First-principles data

CH3NCH2 adsorbed on Si-terminated hexagonal MoSi2(10-11); rev-vdW-DF2; ΔE$_{ZPE}$,ads 0.08 eV; adsorbate net charge from Bader charge analysis -1.27 e; adsorbate-induced work function change, one adsorbate per 1.07 nm² -0.58 eV; highest harmonic wavenumber of the adsorbate 3026 1/cm
RhI$_{3}$ adsorbed on the Al/Rh termination of RhAl(110); rev-vdW-DF2 (remark: some starts fell apart, so it may be short-lived); ΔE$_{ZPE}$,ads 0.02 eV; adsorbate net charge from Bader charge analysis -1.32 e; adsorbate-induced work function change, one adsorbate per 1.01 nm² -0.23 eV; highest harmonic wavenumber of the adsorbate 173 1/cm
SiCl$_{2}$I$_{2}$ adsorbed on δ-Ni$_{2}$Si(100) (b < a < c setting) with Ni termination; rev-vdW-DF2 (remark: some starts fell apart, so it may be short-lived); ΔE$_{ZPE}$,ads 0.01 eV; adsorbate net charge from Bader charge analysis 0.08 e; adsorbate-induced work function change, one adsorbate per 1.05 nm² -0.61 eV; highest harmonic wavenumber of the adsorbate 562 1/cm
RuOF$_{2}$ adsorbed on the Ru (0001) facet; rev-vdW-DF2 (remark: some starts fell apart, so it may be short-lived); ΔE$_{ZPE}$,ads 0.03 eV; adsorbate net charge from Bader charge analysis -1.08 e; adsorbate-induced work function change, one adsorbate per 1.02 nm² 0.82 eV; highest harmonic wavenumber of the adsorbate 603 1/cm
BH$_{2}$OH adsorbed on the Mo (321) facet; rev-vdW-DF2; ΔE$_{ZPE}$,ads -0.02 eV; adsorbate net charge from Bader charge analysis -0.84 e; adsorbate-induced work function change, one adsorbate per 1.11 nm² -0.44 eV; highest harmonic wavenumber of the adsorbate 3526 1/cm
AlCl2I adsorbed on Al-terminated θ-CuAl2(001); rev-vdW-DF2; ΔE$_{ZPE}$,ads 0.01 eV; adsorbate net charge from Bader charge analysis -1.21 e; adsorbate-induced work function change, one adsorbate per 1.46 nm² 0.66 eV; highest harmonic wavenumber of the adsorbate 500 1/cm
SiHCl$_{3}$/t-WSi$_{2}$(112) (Si-terminated); rev-vdW-DF2; ΔE$_{ZPE}$,ads 0.02 eV; adsorbate net charge from Bader charge analysis -0.04 e; adsorbate-induced work function change, one adsorbate per 1.24 nm² -0.31 eV; highest harmonic wavenumber of the adsorbate 2235 1/cm
SiBr$_{3}$I/TiSi(210) (Si termination, lattice parameters b < c < a); rev-vdW-DF2 (remark: some starts fell apart, so it may be short-lived); ΔE$_{ZPE}$,ads 0.01 eV; adsorbate net charge from Bader charge analysis -0.17 e; adsorbate-induced work function change, one adsorbate per 0.97 nm² -0.22 eV; highest harmonic wavenumber of the adsorbate 452 1/cm
Co(acac)3 adsorbed on Si-terminated CoSi2(111), acac: acetylacetonate; rev-vdW-DF2; ΔE$_{ZPE}$,ads -0.02 eV; adsorbate net charge from Bader charge analysis -1.07 e; adsorbate-induced work function change, one adsorbate per 1.49 nm² -1.56 eV; highest harmonic wavenumber of the adsorbate 3118 1/cm
SiHCl3 adsorbed on Si-terminated C49-TiSi2(021) (axes a < c < b); rev-vdW-DF2; ΔE$_{ZPE}$,ads 0.02 eV; adsorbate net charge from Bader charge analysis -0.05 e; adsorbate-induced work function change, one adsorbate per 1.36 nm² -0.25 eV; highest harmonic wavenumber of the adsorbate 2235 1/cm
SiI3CH3 adsorbed on Si-terminated ZrSi2(021) (axes c < a < b); rev-vdW-DF2; ΔE$_{ZPE}$,ads 0.01 eV; adsorbate net charge from Bader charge analysis -0.08 e; adsorbate-induced work function change, one adsorbate per 0.92 nm² -1.27 eV; highest harmonic wavenumber of the adsorbate 3036 1/cm
CH$_{2}$CCH$_{2}$(ads) on IrSi(011) (b < a < c setting) with outermost Si layer; rev-vdW-DF2; ΔE$_{ZPE}$,ads 0.11 eV; adsorbate net charge from Bader charge analysis -1.22 e; adsorbate-induced work function change, one adsorbate per 1.57 nm² -0.24 eV; highest harmonic wavenumber of the adsorbate 3088 1/cm
SiO adsorbed on the W (110) facet; rev-vdW-DF2; ΔE$_{ZPE}$,ads 0.04 eV; adsorbate net charge from Bader charge analysis -0.81 e; adsorbate-induced work function change, one adsorbate per 1.14 nm² 0.00 eV; highest harmonic wavenumber of the adsorbate 566 1/cm
CF$_{3}$CHO adsorbed on the Rh (211) facet; rev-vdW-DF2; ΔE$_{ZPE}$,ads 0.01 eV; adsorbate net charge from Bader charge analysis -0.53 e; adsorbate-induced work function change, one adsorbate per 1.07 nm² 0.41 eV; highest harmonic wavenumber of the adsorbate 2806 1/cm
Ni(EtCp)2 adsorbed on Si-terminated NiSi2(111); rev-vdW-DF2; ΔE$_{ZPE}$,ads 0.05 eV; adsorbate net charge from Bader charge analysis -0.17 e; adsorbate-induced work function change, one adsorbate per 1.54 nm² -1.15 eV; highest harmonic wavenumber of the adsorbate 3154 1/cm
MoF5 adsorbed on Mo/N-terminated β-Mo2N(001); rev-vdW-DF2; ΔE$_{ZPE}$,ads 0.05 eV; adsorbate net charge from Bader charge analysis -1.45 e; adsorbate-induced work function change, one adsorbate per 1.08 nm² 1.27 eV; highest harmonic wavenumber of the adsorbate 611 1/cm
Ir(cod)Cp adsorbed on Ir(211), cod: 1,5-cyclooctadiene; rev-vdW-DF2; ΔE$_{ZPE}$,ads -0.02 eV; adsorbate net charge from Bader charge analysis 0.35 e; adsorbate-induced work function change, one adsorbate per 1.82 nm² -1.38 eV; highest harmonic wavenumber of the adsorbate 3141 1/cm
AlHI$_{2}$ adsorbed on the Al/Ni termination of NiAl(110); rev-vdW-DF2; ΔE$_{ZPE}$,ads 0.02 eV; adsorbate net charge from Bader charge analysis 0.10 e; adsorbate-induced work function change, one adsorbate per 0.94 nm² 0.18 eV; highest harmonic wavenumber of the adsorbate 1596 1/cm
atomic iodine adsorbed on Al-terminated Al$_{3}$Ti(110); rev-vdW-DF2; ΔE$_{ZPE}$,ads 0.01 eV; adsorbate net charge from Bader charge analysis -0.71 e; adsorbate-induced work function change, one adsorbate per 1.4 nm² 0.14 eV; highest harmonic wavenumber of the adsorbate 104 1/cm
CH$_{4}$ adsorbed on the Cu (111) facet; rev-vdW-DF2; ΔE$_{ZPE}$,ads 0.02 eV; adsorbate net charge from Bader charge analysis -0.02 e; adsorbate-induced work function change, one adsorbate per 0.9 nm² -0.09 eV; highest harmonic wavenumber of the adsorbate 3051 1/cm
SiCl$_{3}$N(CH$_{3}$)$_{2}$ adsorbed at the Ru/Si-terminated (110) face of CsCl-type RuSi; rev-vdW-DF2; ΔE$_{ZPE}$,ads 0.01 eV; adsorbate net charge from Bader charge analysis -0.01 e; adsorbate-induced work function change, one adsorbate per 0.97 nm² -0.85 eV; highest harmonic wavenumber of the adsorbate 3026 1/cm
CHCCHO adsorbed on Co(0001); rev-vdW-DF2; ΔE$_{ZPE}$,ads 0.03 eV; adsorbate net charge from Bader charge analysis -1.14 e; adsorbate-induced work function change, one adsorbate per 0.85 nm² -0.50 eV; highest harmonic wavenumber of the adsorbate 3030 1/cm
Ni(dmap)2 adsorbed on Ni/Si-terminated NiSi(111), dmap: 1-dimethylamino-2-propoxide; rev-vdW-DF2 (remark: some starts fell apart, so it may be short-lived); ΔE$_{ZPE}$,ads -0.01 eV; adsorbate net charge from Bader charge analysis -0.94 e; adsorbate-induced work function change, one adsorbate per 1.54 nm² -1.71 eV; highest harmonic wavenumber of the adsorbate 3080 1/cm
CoH(PF$_{3}$)$_{4}$ adsorbed on the Al/Co termination of CoAl(110); rev-vdW-DF2; ΔE$_{ZPE}$,ads 0 eV; adsorbate net charge from Bader charge analysis -0.16 e; adsorbate-induced work function change, one adsorbate per 1.6 nm² -0.06 eV; highest harmonic wavenumber of the adsorbate 1863 1/cm